Calculated properties

DFT-HSE06 gives ordered NaBr0.5Cl0.5 (space group P4/mmm) a computed Eg of 5.75 eV.
DFT (LDA) gives KGaSe2 (space group I-42d) a computed Eg of 1.66 eV.
vdW-DF gives RbTlPdF3Br (space group Pm) (-1% biaxial strain in the (001) plane) an average volume per atom of 24.5 Å³/atom.
vdW-DF3-opt2 predicts that CaMg2Bi2 (space group P-3m1) (+1.5% biaxial strain in the (0001) plane) has an energy relative to the unstrained structure of 3.380 meV atom⁻¹ and a mean in-plane normal stress in the tension-positive convention of 1.197 GPa.